With r2SCAN + spin-orbit coupling, we obtain for conduction electrons in Mg₃Te₄Zn (#215) a (PF/τ)_max (900 K, abs(S) ≥ 100 μV/K) of 18 ×10¹⁰ W/(m K² s).